Q: What does r2SCAN+rVV10 give for the band of the rock of CH3 bonded to Si (mixed with the antisymmetric Si-C stretch of CH3 bonded to Si; the 2nd highest in wavenumber of 3 such; 2 modes per cell) at the reacting site before the step O-SiMe3* + [AlMe2(OiPr)]2 → O-Al2Me3(OiPr)2* + SiMe4 (earlier: SiMe3(NMe2) binds at O-H and loses NMe2 as HNMe2) on α-cristobalite SiO2(101) surface with 4.9 single silanol groups per nm² (simulation cell of 1.6 nm²) (remark: such values missed their lab check in r2SCAN+rVV10)?
A: The intensity-weighted centroid of the harmonic frequencies is 763 cm^-1 and the harmonic wavenumber with deuterium substituted for hydrogen is 622 cm^-1.

Task: estimate the PBEsol result for the band of the bend of OH bonded to two Zn (the higher in wavenumber of 2 such; one mode per cell) at the reacting site before the step O-H* + Si(OEt)4 → O-Si(OEt)3* + EtOH on amorphous InGaZnO4 with 6.9 OH/nm² (simulation cell of 1.2 nm²) (remark: such values missed their lab check in r2SCAN+rVV10; one small patch, and a learned potential made the glass).
Answer: harmonic frequency 695 cm^-1

Q: What does r2SCAN+rVV10 give for the band of the antisymmetric N-H stretch of NH2 bonded to Si (one mode per cell) at the reacting site after the step N-H* + Hf(NMe2)4 → N-Hf(NMe2)3* + HNMe2 on NH2/NH-terminated β-Si3N4(0001) (6.0 NH2 nm⁻², 6.0 NH nm⁻²) (simulation cell of 1.5 nm²) (remark: such values missed their lab check in r2SCAN+rVV10; the product may have lower forms)?
A: The harmonic frequency is 3571 cm^-1, the ν_anh (Morse estimate) is 3412 cm^-1 and the harmonic wavenumber with deuterium substituted for hydrogen is 2630 cm^-1.

Q: What does r2SCAN+rVV10 give for the band of the bend of SiH bonded to three Si (mixed with the bend of SiH bonded to Ge and two Si; one mode per cell) beside the reacting site before the step SiH2Cl2(g) → SiHCl2* + H* (at two bonded surface atoms (bare Ge and bare Ge)) on otherwise H-covered Si(110) (1.3 nm² cell)?
A: The harmonic frequency is 638 cm^-1.

Q: What does rev-vdW-DF2 give for the band of the bend of CH bonded to two C and Co (the 2nd highest in wavenumber of 6 such; one mode per cell) at the reacting site after the step CoCp(CO)2 → Co(C5H5)(CO)* + CO* on clean Ru(0001) (simulation cell of 1.0 nm²) (remark: such values missed their lab check in r2SCAN+rVV10; the product may have lower forms)?
A: The harmonic frequency is 1237 cm^-1.

Q: What does rev-vdW-DF2 give for the band of the symmetric C-H stretch of CH3 bonded to N (the higher in wavenumber of 2 such; 2 modes per cell) at the reacting site after the step SiMe2(NMe2)2 → SiMe2(NMe2)* + NMe2* on bare monoclinic HfO2(-111) (1.3 nm² cell) (remark: such values missed their lab check in r2SCAN+rVV10; the product may have lower forms)?
A: The intensity-weighted centroid of the harmonic frequencies is 2906 cm^-1.